{"compound": "In2Al2N3P", "space_group": "Pm, no. 6", "system": "N_P^0 center, 32-atom cell", "method": "HSE06", "density of states within about 0.4 eV of the Fermi level [states/eV per atom]": 0.019}
{"compound": "Sc2PdCuAl4", "space_group": "Amm2, no. 38", "system": "(110)-oriented surface, 8.8 Å film", "method": "optB86b-vdW", "density of states within about 0.2 eV of the Fermi level [states/eV per atom]": 0.627}
{"compound": "PbGaBO4", "space_group": "Pnma, no. 62", "system": "Si_Ga center, 1 in 4", "method": "PBEsol", "substitution energy [eV]": -0.94}
{"compound": "MgZrSn", "space_group": "P4/nmm, no. 129", "method": "HSE06", "density of states within about 0.2 eV of the Fermi level [states/eV per atom]": 0.372}
{"compound": "RuIr", "space_group": "P-3m1, no. 164", "system": "(10-10)-oriented surface, 4.7 Å film", "method": "r2SCAN", "surface energy [J/m2]": 2.76}
{"compound": "MoW2Ge3Si3", "space_group": "Amm2, no. 38", "method": "N12", "density of states within about 0.4 eV of the Fermi level [states/eV per atom]": 0.195}
{"compound": "TiC2O6", "space_group": "P21/c, no. 14", "system": "Bi_Ti center, 1 in 4", "method": "r2SCAN", "net spin moment of the cell [μB]": 1, "largest spin moment on one atom [μB]": 0.104}
{"compound": "KLiS", "system": "(100) film, about 13 Å thick, with Na for the outermost K", "method": "HSE06", "ionization energy [eV]": 5.31}
{"compound": "Ni2CuSb", "space_group": "Fm-3m, no. 225", "system": "(110)-oriented surface, 4.2 Å film", "method": "r2SCAN", "work function [eV]": 4.56}
{"compound": "Pd2CuSn", "space_group": "P4/mmm, no. 123", "system": "As_Sn center, 1 in 8", "method": "HSE06", "density of states within about 0.4 eV of the Fermi level [states/eV per atom]": 0.400}
{"compound": "Ni8Sb", "space_group": "I4/mmm", "method": "r2SCAN", "density of states within about 0.4 eV of the Fermi level [states/eV per atom]": 1.067, "spin polarisation near the Fermi level [%]": -60.50, "largest spin moment on one atom [μB]": 0.623}
{"compound": "scandium niobate (ScNbO4)", "space_group": "C2/c, no. 15", "system": "(110)-oriented surface, 9.0 Å film", "method": "vdW-DF2", "remark": "doubtful: it includes the strain energy of another functional's geometry", "surface energy [J/m2]": 0.97}
{"compound": "Ca3Bi3As2PSe3", "space_group": "Cm", "method": "AM05", "hole mass (harmonic mean over directions) [m_e]": 0.377}
{"compound": "CsRb3Te2Cl8Br4", "space_group": "P-4m2, no. 115", "method": "HSE06", "energy of mixing from Cs2TeCl4Br2 and Rb2TeCl4Br2 in the I4/mmm structure [meV/atom]": 0.757}
{"compound": "AgCu2", "space_group": "I4/mmm, no. 139", "method": "r2SCAN", "lattice constant a [Å]": 2.722, "lattice constant c [Å]": 10.92}
{"compound": "Sc3CP", "space_group": "Cmcm, no. 63", "system": "(110)-oriented surface, 13.3 Å film", "method": "r2SCAN", "work function [eV]": 3.43}